Simulation summary

At the rVV10 level, 1T-titanium disulphide (+2.4% shear, axes [1$\bar{1}$00] and [11$\bar{2}$0]) (remark: without LO-TO splitting) shows a highest Γ-point phonon frequency of 349 1/cm.

At the PBEsol level, Na$_{2}$CuBi in Cmcm (remark: without LO-TO splitting) shows a highest Γ-point phonon frequency of 223 1/cm.

According to PET-MAD-S 1.6 (machine-learned potential), Pb$_{2}$CdSn$_{2}$S$_{5}$ in R$\bar{3}$m (-0.75% equibiaxial strain in (0001)) (remark: without LO-TO splitting) has a highest Γ-point phonon frequency of 256 1/cm.

At the MACE-MPA-0 (machine-learned potential) level, ordered Zn$_{0.75}$Cd$_{0.25}$O in Pmmm (remark: without LO-TO splitting) shows a highest Γ-point phonon frequency of 497 1/cm.

According to PBEsol, ordered Mg$_{0.4}$Zn$_{0.6}$Se in I4/mmm (remark: without LO-TO splitting) has a highest Γ-point phonon frequency of 233 1/cm.

According to EAM (force field), PdPt$_{3}$Ag in C2/c (remark: without LO-TO splitting) has a highest Γ-point phonon frequency of 211 1/cm.

According to HISS, MoRuNiAl in F-43m (remark: doubtful; without LO-TO splitting) has a highest Γ-point phonon frequency of 313 1/cm.

According to PBEsol, hexagonal close-packed elemental barium (hexagonal close-packed starting structure) (remark: without LO-TO splitting) has a highest Γ-point phonon frequency of 76 1/cm.

At the HSE06 level, InAl2NAs2 in Imm2 (-2.25% biaxial strain in the (100) plane, other dimensions held) (remark: without LO-TO splitting) shows a highest Γ-point phonon frequency of 766 1/cm.

According to PET-MAD-S 1.6 (machine-learned potential), Al4Se3S2 in C2/m (remark: without LO-TO splitting) has a highest Γ-point phonon frequency of 372 1/cm.

At the r2SCAN level, Cd$_{2}$SnGeP$_{4}$ in I$\bar{4}$ (+3.6% equibiaxial strain in (100), other strain components zero) (remark: without LO-TO splitting) shows a highest Γ-point phonon frequency of 329 1/cm.

At the PBEsol level, Hf$_{2}$GaGe$_{3}$ in R$\bar{3}$m (remark: without LO-TO splitting) shows a highest Γ-point phonon frequency of 293 1/cm.

According to SevenNet-0 (machine-learned potential), Pb4SSe2Te in R3m (at 6 GPa) (remark: without LO-TO splitting) has a highest Γ-point phonon frequency of 205 1/cm.

According to r2SCAN, NiCu$_{2}$ in P$\bar{3}$m1 (uniaxially strained by +2.25% along [11$\bar{2}$0]) (remark: without LO-TO splitting) has a highest Γ-point phonon frequency of 262 1/cm.

At the PBEsol level, caesium azide in P4/mmm (remark: without LO-TO splitting) shows a highest Γ-point phonon frequency of 2100 1/cm. Experiment gives CsN3 (I4/mcm) a highest zone-centre phonon of 2022 cm⁻¹ (azide antisymmetric stretch (nu3), infrared active).

According to PET-OMat-S (machine-learned potential), NiAlPSe in R3m (remark: without LO-TO splitting) has a highest Γ-point phonon frequency of 432 1/cm.